Computed values

LDA run on ordered Zn0.5Cd1.5As2O7 (space group No. 1) (remark: doubtful: it includes the strain energy of another functional's geometry) finished: enthalpy of mixing ΔH_mix from the P-1 end members Zn2As2O7 and Cd2As2O7 = -5.847 meV atom⁻¹
LDA run on MgTe (space group Imm2), neutral Te vacancy, under +0.5% of biaxial strain in the (110) plane, 32-atom cell, Mg-rich finished: formation enthalpy = 1.9 eV
GGA-PBEsol run on V2W intermetallic (space group No. 227), Fe replacing W, x_Fe = 25% finished: density of states within about 0.4 eV of the Fermi energy = 0.858 states/eV per atom, spin polarisation in the vicinity of the Fermi level = 17.86 %, M_tot per cell = 2.626 μB, highest spin magnetic moment among all atomic sites = 2.325 μB
EAM (force field) run on Co2Pt3Ni4 intermetallic (space group No. 12) finished: K0 = 203 GPa
r²SCAN run on NbMoPt2Al4 intermetallic (space group No. 25), neutral Mo monovacancy, calculated in a cell of 32 atoms finished: mean outward relaxation of the nearest neighbours around the defect = 0.041 Å, largest atomic shift in the host crystal = 1.026 Å
GGA-PBEsol run on PtSnSe (space group Pca21) (remark: without LO-TO splitting) finished: highest optical phonon frequency at Γ = 213 cm⁻¹
GGA-PBEsol run on YPd3Au4 intermetallic (space group No. 139) finished: density of states within about 0.2 eV of the Fermi energy = 0.539 states/eV per atom, isotropic shear modulus μ (Hill approximation) = 33.99 GPa, E_VRH = 95.13 GPa, elastic modulus C11 = 184.9 GPa, elastic modulus C12 = 128.1 GPa, elastic modulus C13 = 151.2 GPa
r²SCAN+D3(BJ) run on ordered Hf0.6Zr0.4N (space group No. 139), O replacing N (next to 1 Hf and 5 Zr), 1 out of 25 (remark: doubtful: it includes the strain energy of another functional's geometry) finished: energy of substitution = -1.3 eV
DD-r²SCANH run on USb2O6 (space group No. 12), neutral O monovacancy (next to 1 Sb), calculated in a cell of 36 atoms (remark: doubtful) finished: computed largest gap near EF = 1.631 eV
MACE-MPA-0 (machine-learned potential) run on In6As5Sb (space group No. 5), Hg replacing In (next to 4 As), 1 out of 24 finished: energy of substitution = 0.7 eV
r²SCAN run on Ag9In2Bi (space group P4/mmm), neutral C interstitial, 24-atom cell, from the pure elements finished: formation enthalpy = 3.8 eV
HSE06 run on ordered Ge2.5Si1.5C (space group No. 44), (010)-oriented surface, 3.6 Å thick layer (remark: doubtful: it includes the strain energy of another functional's geometry) finished: γ_surf = 0.8 J/m²
rev-vdW-DF2 run on HfZrSbAs (space group P-3m1), (11-20) surface, 3.9 Å film (remark: doubtful: it includes the strain energy of another functional's geometry) finished: γ_surf = 1.2 J/m²
MACE-MPA-0 (machine-learned potential) run on TlBr (space group P63/mmc), Hg substituting for Tl, 1 in 18 finished: energy of substitution = 1.4 eV
r²SCAN run on SrZnC2N4 (space group P21/m), O substituting for N (site 2 of 3), 1 in 16 finished: M_tot per cell = 1 μB, highest spin magnetic moment among all atomic sites = 0.206 μB
GGA-PBEsol run on manganese aluminum (MnAl) (space group No. 221) finished: a = 2.914 Å; vs experiment: a = 2.98 Å (CsCl type)
GGA-PBEsol run on KLi6IrO6 (potassium lithium iridium oxide) (space group No. 166), neutral Li monovacancy, 28-atom supercell, referenced to the pure elements finished: formation enthalpy = 2.5 eV
r²SCAN run on Hf2ZrS4Se2, Sc replacing Zr in a sheet, 1 out of 4 (remark: doubtful) finished: E_vac − EF = 6.7 eV
r²SCAN run on stannite Cu2ZnSiTe4 (space group No. 121), Zr replacing Zn, 1 out of 5 (remark: doubtful) finished: M_tot per cell = 0.000 μB, highest spin magnetic moment among all atomic sites = 0.000 μB
r²SCAN+rVV10 run on WTi2VC4 (tungsten titanium vanadium carbide) (space group No. 2), Zr replacing W, 1 out of 4 finished: density of states within about 0.4 eV of the Fermi energy = 0.369 states/eV per atom
BEEF-vdW run on V10Si6C (space group No. 162), neutral vanadium monovacancy (site 1 of 3), 34-atom supercell, referenced to the pure elements (remark: doubtful: it includes the strain energy of another functional's geometry) finished: formation enthalpy = 2.0 eV
vdW-DF-cx run on Mg3La intermetallic, (0001)-oriented film, roughly 8 Å in thickness, outermost La sites occupied by Cd (remark: doubtful) finished: density of states within about 0.2 eV of the Fermi energy = 0.592 states/eV per atom
MS-PBEl run on Ca3Ag2Al9 intermetallic (space group No. 12) finished: density of states within about 0.4 eV of the Fermi energy = 0.240 states/eV per atom
GGA-PBEsol run on MgRuGa intermetallic, (110)-oriented film, roughly 14 Å in thickness, outermost Ga sites occupied by Al finished: density of states within about 0.2 eV of the Fermi energy = 0.549 states/eV per atom